trigonal CuInXeBr4 (P3, No. 143) was studied in r2SCAN+rVV10, where its magnetic moment per atom equals 0.00 μB per atom.
Within r2SCAN meta-GGA, hexagonal Zr3Be3Si2B (P-62m, No. 189) is found to have a magnetic moment per atom of 0.00 μB per atom.
triclinic NiTeSe5 (P1, No. 1) was studied in r2SCAN+rVV10 (remark: the magnetic order is undecided), where its magnetic moment per atom equals 0.01 μB per atom.
Within r2SCAN meta-GGA, rhombohedral CrNiC (R-3m, No. 166) is found to have a magnetic moment per atom of 0.00 μB per atom.
tetragonal La2TiWS6 (P4/mcc, No. 124) was studied in r2SCAN+rVV10, where its magnetic moment per atom equals 0.00 μB per atom.
Within r2SCAN meta-GGA, Fe4Ru3Pd (P-6m2) is found to have a magnetic moment per atom of 0.00 μB per atom.
Within r2SCAN meta-GGA, triclinic Rh5AuC4 (P-1, No. 2) (remark: the magnetic order is undecided) is found to have a magnetic moment per atom of 0.06 μB per atom.
rhombohedral K2Li2Ti3Te6 (R-3m, No. 166) was studied in r2SCAN meta-GGA (remark: the magnetic order is undecided), where its magnetic moment per atom equals 0.31 μB per atom.
Within HSE06 hybrid DFT, ThVO4 (I41/a) (remark: the magnetic order is undecided) is found to have a magnetic moment per atom of 0.17 μB per atom.
Within r2SCAN meta-GGA, trigonal BaZn2MoN4 (P3_121, No. 152) is found to have a magnetic moment per atom of 0.00 μB per atom.
Within r2SCAN meta-GGA, cubic Tc3MnC (Pm-3m, No. 221) is found to have a magnetic moment per atom of 0.24 μB per atom.
monoclinic Al2RhO5 (P2_1/c, No. 14) was studied in r2SCAN meta-GGA (remark: the magnetic order is undecided), where its magnetic moment per atom equals 0.10 μB per atom.
orthorhombic vanadium oxyphosphate (Cmcm, No. 63) was studied in r2SCAN meta-GGA, where its magnetic moment per atom equals 0.00 μB per atom.
Within r2SCAN meta-GGA, trigonal NaScGaZr2N5 (P3m1, No. 156) is found to have a magnetic moment per atom of 0.00 μB per atom.
triclinic ScTa6Ge (P-1, No. 2) was studied in r2SCAN meta-GGA, where its magnetic moment per atom equals 0.00 μB per atom.
monoclinic CuFeHf2O6 (Pc, No. 7) was studied in r2SCAN+U, where its magnetic moment per atom equals 0.00 μB per atom.